mercury lead phosphide (HgPbP14) (Pnma, no. 62), point defect V(Hg) by r²SCAN with HSE06 band edges (remark: further charges may be stable) → PL band width W(300 K) for electron capture by the 0 state 0.40 eV